{"compound": "BH_ads → B_ads + H_ads on the (100) surface of rhodium", "method": "optB88-vdW//rev-vdW-DF2", "remark": "not checked against measurements", "reaction energy with each species adsorbed separately [eV]": -0.35}
{"compound": "NH2NH on EtCp-precovered Ir(111) (1.2 EtCp/nm²)", "system": "simulation cell of 1.61 nm² in the surface plane", "method": "rev-vdW-DF2", "remark": "this method missed its lab check on clean surfaces", "E_form using NH3 gas and H2 gas as references [eV]": 0.73}
{"compound": "gas-phase reaction Rh(Me-amd)(CO)2 + HBr → RhH(Me-amd)Br(CO)2", "system": "Me-amd: N,N'-dimethylacetamidinate", "method": "transition-state theory with Eckart tunneling on ωB97M-V//ωB97X-D3(BJ)", "remark": "this method missed its lab check on rates; may be far slower at low pressure", "common logarithm of the high-pressure limiting rate coefficient in cm³ molecule⁻¹ s⁻¹ at 100 °C": -19.6, "common logarithm of the high-pressure limiting rate coefficient in cm³ molecule⁻¹ s⁻¹ at 200 °C": -18.3, "common logarithm of the high-pressure limiting rate coefficient in cm³ molecule⁻¹ s⁻¹ at 300 °C": -17.5, "common logarithm of the high-pressure limiting rate coefficient in cm³ molecule⁻¹ s⁻¹ at 400 °C": -16.9}
{"compound": "2H-MoS2 (P63/mmc) with a substitutional Re_Mo density of 3.7×10²⁰ cm⁻³ (2% of the Mo sublattice)", "system": "layered bulk, neutral dopants in a periodic supercell, undoped r2SCAN+rVV10 lattice parameters, without SOC", "method": "r²SCAN on r²SCAN+rVV10 geometries", "remark": "the same calculation in HSE06 missed its lab check", "theoretical bandgap shift of the undoped host with the same number of added electrons and a uniform compensating background [eV]": -0.002}
{"compound": "In-Zn-O in the amorphous phase (In:Zn at. ratio 1:2)", "system": "O atom (bonded to 4 Zn; 3.31 Å from the defect) at an O vacancy (charge 0; the missing O was bonded to 5 Zn; nearest metals Zn at 1.7 Å, Zn at 1.8 Å, Zn at 2.0 Å, Zn at 2.1 Å and Zn at 2.5 Å)", "method": "r2SCAN", "remark": "such values missed their lab check; a learned potential made the glass; it may ionize in a larger cell", "NQCC C_Q for ¹⁷O [MHz]": 2.49, "electric field gradient asymmetry parameter": 0.47}
{"compound": "a-InGaZnO4 (6.9 OH/nm²)", "system": "Mo atom (in F4HMoO; bonded to 4 F and O, and to 2 O of the surface) of the adsorbed product of the step O-MoF5* + H2O → O-MoF4(OH)* + HF (earlier: MoF6 binds at O-H and loses F as HF), coverage = 0.86/nm2", "method": "r²SCAN+rVV10", "remark": "one small patch, and a learned potential made the glass; the surface is metastable, as it has a lower form; the product may have lower forms", "shortest Mo–F bond length [Å]": 1.88, "d_max(Mo–F) [Å]": 1.94, "molybdenum–oxygen bond length [Å]": 2.11, "min. Mo-O bond length (to surface) [Å]": 1.78, "maximum bond length r_max(Mo–O_surf) [Å]": 2.04, "perpendicular height above the outermost heavy atom of the adsorbate-free substrate [Å]": 0.0}
{"compound": "gaseous CaMg(hmds)4", "system": "from the crystal with space group P-1, 2 formula units per primitive cell, an ordered model of a disordered crystal", "method": "rev-vdW-DF2", "permanent electric dipole moment (μ) [D]": 2.69, "average Mg-N bond distance [Å]": 2.081, "average Ca-N bond distance [Å]": 2.416, "mean bridged Ca-Mg distance [Å]": 3.199}
{"compound": "polar orthorhombic (Pca21) HfO2 with Al on 6.25% of the cation sites and W on 3.12% of the cation sites", "system": "stress-free, one quasi-random Hf29Al2WO64 cell, uniform polarization reversal with the polar and spacer layers swapping roles", "method": "LDA", "remark": "not checked against measurements", "transition-state energy for polarization switching, relative to the initial polar state [meV per formula unit]": 89.2, "energy offset of the reversed-polarization state from the starting state, without dopant migration [meV per formula unit]": 10.3, "switched charge density along c divided by two (Ps) [μC/cm2]": 52.3}
{"compound": "O vacancy close to the SiO2/GaN interface for the two polar orientations of GaN", "system": "6.1 Å into the amorphous SiO2 from interface 1, the Ga face, (0001), of GaN against SiO2, total charge 0, reaction: Si-Si + H2 → Si-H + H-Si", "method": "r²SCAN+rVV10 + transition-state theory with a kT/h prefactor", "remark": "one path at one site in one model; may include a change elsewhere in the stack; not checked against measurements", "common logarithm of the forward rate coefficient in s⁻¹, with zero-point correction, at 125 °C": -13.2, "common logarithm of the forward rate coefficient in s⁻¹, with zero-point correction, at 400 °C": -2.3, "decadic logarithm of the ZPVE-corrected rate constant of the reverse reaction in s⁻¹ at 125 °C": -33.5, "decadic logarithm of the ZPVE-corrected rate constant of the reverse reaction in s⁻¹ at 400 °C": -14.3}
{"compound": "(111)-stacked superlattice of perovskite-structured BaTiO3 and BaZrO3", "system": "1 and 1 cation planes in turn, stress-free, space group Fm-3m, pseudocubic axes a ≤ b ≤ c, single domain at 0 K and fixed strain", "method": "r²SCAN+rVV10 with PBEsol's Born charges and ε∞", "remark": "this method missed its lab check", "mean out-of-plane relative permittivity over a field sweep of ±1 MV cm⁻¹": 93.5, "dielectric polarisation induced along the layer normal by a 1 MV cm⁻¹ field [μC/cm2]": 8.19, "dielectric energy density under a field of 1 MV/cm applied normal to the layers [J/cm³]": 3.95}
{"compound": "NbAs", "space_group": "I41md", "system": "free-standing 1.13 nm thick (112) film, 10 atomic layers, unlike faces with the top one Nb-terminated, with 3.2 H atoms/nm² adsorbed in an ordered layer on the top face", "method": "r2SCAN", "remark": "this method missed its lab check on elements' work functions; magnetic here, unlike the bulk, perhaps spuriously", "(Φ_top + Φ_bottom)/2 [eV]": 4.28}
{"compound": "free-standing (001) slab of polar orthorhombic (Pca21) Hf0.5Zr0.5O2 with 6 cation layers", "system": "polar axis c, Hf and Zr in alternating planes, 1×2 cell, with 2 OH⁻ on the positive face and 2 H⁺ on the negative face, doped with 1 Ca for Hf and 1 O vacancy per 53 Å² cell, dopants in the outermost cation layer at the positive face", "method": "r²SCAN+rVV10", "remark": "not checked against measurements; includes a lasting rearrangement of the host", "mean Δ bond vector, doped vs undoped, cation layer 1 from the positive end of the polarization [Å]": 0.55, "mean Δ bond vector, doped vs undoped, cation layer 2 from the positive end of the polarization [Å]": 0.18, "mean Δ bond vector, doped vs undoped, cation layer 3 from the positive end of the polarization [Å]": 0.06, "mean Δ bond vector, doped vs undoped, cation layer 4 from the positive end of the polarization [Å]": 0.02, "mean Δ bond vector, doped vs undoped, cation layer 5 from the positive end of the polarization [Å]": 0.01, "mean Δ bond vector, doped vs undoped, cation layer 6 from the positive end of the polarization [Å]": 0.00}
{"compound": "SiC", "space_group": "F-43m", "system": "Mo on Si's site at the C core of the 90° Shockley partial, Burgers vector 1/6⟨112⟩, line along ⟨110⟩, glide plane (111), core structure: glide set, with the double-period reconstruction, one defect per 12.3 Å of line", "method": "r2SCAN", "remark": "this method missed its lab check in Si", "defect–dislocation binding energy at midgap EF, q = 0 at the core and q = +1 in the bulk, positive for attraction [eV]": 1.66, "defect–dislocation interaction energy at defect charge q = +1, with attraction counted as positive [eV]": 1.17, "defect–dislocation interaction energy at defect charge q = 0, with attraction counted as positive [eV]": 1.74}
{"compound": "amorphous In-Ga-Zn oxide (In:Ga:Zn = 1:1:4)", "system": "Zn atom (bonded to 3 O; to 4 O without the defect; 3.82 Å from the defect) at interstitial H (charge -1; as a hydroxyl; nearest metals Zn at 2.5 Å, Zn at 2.5 Å, In at 2.7 Å, Zn at 2.7 Å and Zn at 2.8 Å)", "method": "r2SCAN", "remark": "such values missed their lab check; a learned potential made the glass; metals trap two of the electrons, and in HSE06 such forms are almost never as stable as charge +1; includes a lasting rearrangement of the glass", "⁶⁷Zn NQCC (C_Q) [MHz]": 49.8, "electric field gradient asymmetry parameter": 0.15}
{"compound": "diamond (carbon)", "system": "vanadium substitutional, charge 0, spin 1/2, about D2d symmetry, nucleus: C with 4 C at 1.50 to 1.56 Å, 2.58 Å from the atom with the most spin, mean of 8 alike", "method": "r²SCAN on HSE06 geometries", "remark": "in a test radical the isotropic part was over 25% off the all-electron value", "¹³C Fermi contact term a [MHz]": 27.0, "¹³C anisotropic hyperfine parameter b (A∥ = a + 2b) [MHz]": 1.89}
{"compound": "clean AlAs(110) slab", "system": "reaction Sb2(g) → Sb2* (adsorption of a growth species), periodic cell with a 1.36 nm² cross section", "method": "HSE06-D3(BJ)//r²SCAN+rVV10", "remark": "not checked against measurements", "ΔE_ads, negative for binding [eV]": -2.43}
{"compound": "F at a subsurface interstitial site of the Al/Ni-terminated NiAl(110) surface", "system": "4 F* per cell, areal density 5.7 nm⁻², weakest-binding one moved to its minimum-energy site 2.15–4.3 Å under the surface, other F* staying adsorbed", "method": "r²SCAN+rVV10 on rescaled rev-vdW-DF2 geometries", "remark": "the same calculation in rev-vdW-DF2 missed its lab check on pure metals; metastable, as a structure with a displaced host atom lies over 1 eV lower", "ΔE relative to on-surface F [eV]": 3.27}
{"compound": "single Pb atom on freestanding 1T-HfSe2 monolayer with one Se vacancy in the top Se layer", "system": "binding site reached from above the sheet", "method": "r²SCAN+rVV10", "remark": "the spin state depends on the k-mesh", "site-projected moment of Pb (Hirshfeld scheme) [μ_B]": 0.01, "spin moment of the whole cell (N↑ − N↓) [μ_B]": 2}
{"compound": "In-Zn-O in the amorphous phase (In:Zn at. ratio 2:1)", "system": "In atom (bonded to 6 O at 2.08 to 2.41 Å) (the lower in coupling of 2 such), pristine structure from quench run 7", "method": "r2SCAN", "remark": "such values missed their lab check, which had only other elements; a learned potential made the glass", "indium-115 quadrupolar coupling C_Q [MHz]": -327, "electric field gradient asymmetry parameter": 0.54}
{"compound": "amorphous Ga-Zn oxide (Ga:Zn = 2:1)", "system": "O atom (bonded to 2 Ga and 2 Zn; 3.68 Å from the defect) at an O vacancy holding two H (charge 0; as two H on metals; the missing O was bonded to 2 Ga and 2 Zn; nearest metals Ga at 2.2 Å, Ga at 2.4 Å, Zn at 2.5 Å, Zn at 2.6 Å and Ga at 3.6 Å)", "method": "r2SCAN", "remark": "not checked against measurements; a learned potential made the glass; with the core hole its sign may differ", "O 1s BE shift (initial state only) vs. mean O BE of the defect-free film [eV]": 0.02, "defect-induced initial-state shift in the O 1s binding energy of the same atom [eV]": -0.03}
{"compound": "the product complex of the gas-phase ligand exchange MoO2I2 + TiCl4 → MoO2ClI + TiCl3I", "system": "singlet", "method": "r²SCAN-D4//ωB97X-D3(BJ)", "remark": "not checked against measurements", "298 K enthalpy referenced to the isolated reactants [kJ/mol]": 10.0}
{"compound": "diamond cubic silicon", "system": "In–Pt complex (In_Si–Pt_Si), spin state with total moment 0 μB for defect charge +1 and 1 μB for defect charge 0", "method": "r2SCAN", "remark": "such values missed their lab check", "FWHM at 0 K of the luminescence from electron capture by a centre of charge +1 [eV]": 0.05, "emission linewidth at 0 K for hole capture by the 0 charge state [eV]": 0.08}
{"compound": "w-aluminum nitride", "system": "Si–vacancy complex (Si_Al–v_N), q = -1, point group Cs", "method": "r2SCAN", "mean Si–N distance (defect Si to 3 N neighbours) [Å]": 1.851, "net μ_spin [μ_B]": 1}
{"compound": "surface obtained by adsorbing 3.1 HCl per nm² on the bare (001) face of anatase TiO2", "system": "lateral cell area of 1.28 nm²", "method": "r²SCAN+rVV10", "remark": "a rebuilt layer, which a real surface needn't reach; the starting surface has a lower form", "avg. Bader partial charge, added H on 1 O [e]": 0.63, "average H-O distance for added H with 1 bonded O neighbors [Å]": 0.979}